Simulation summary

| Formula | Case | Theory | Remark | log₁₀ of the uptake-rate ratio of oxidized W to SiO₂ at 150 °C | log₁₀ of the uptake-rate ratio of oxidized W to SiO₂ at 250 °C | log₁₀ of the uptake-rate ratio of oxidized W to SiO₂ at 350 °C |
|---|---|---|---|---|---|---|
| amorphous WO3 with 4.1 OH per nm² (a model of tungsten's native oxide) versus amorphous SiO2 with 4.1 OH per nm² | initial uptake of bis(cyclopentadienyl)dimethylhafnium with no inhibitor, precursor at 10 Pa | transition-state theory on optB88-vdW//r2SCAN+rVV10 (no better than guessing on published processes) | r2SCAN+rVV10 missed its lab check on sticking probabilities; first steps on ideal surfaces, not a film's selectivity; one patch of a glass that a learned potential made; the slab has a lower form; this approach missed its lab check on selectivity | 0.0 | 0.0 | 0.0 |